{"compound": "hydroxylated α-cristobalite SiO2(101) (single silanols, 4.9 OH/nm²)", "system": "band of the Si-O stretch of O bonded to Ru and Si (one mode per cell) at the reacting site before the step O-Ru(C5H5)(CO)2* + H2O → O-Ru(OH)(CO)2* + CpH (earlier: RuCpEt(CO)2 binds at O-H and loses Et as C2H6), 1.6 nm² cell", "method": "PBEsol", "remark": "not checked against measurements", "IR intensity per cell with the field normal to the surface [km/mol]": 240}